self-standing TiO₂(210) film of 3 cationic layers derived from the bulk brookite structure, orientation given in the axes of a 9.2 × 5.4 × 5.1 Å cell, both faces clean by r²SCAN on r²SCAN+rVV10 geometries (remark: not checked against measurements; these methods wrongly put other TiO2 phases below rutile) -> total energy referenced to the bulk rutile structure (space group P42/mnm) 301.3 meV per cation, ΔE_bulk of the parent crystal vs. rutile (P42/mnm) -28.7 meV per cation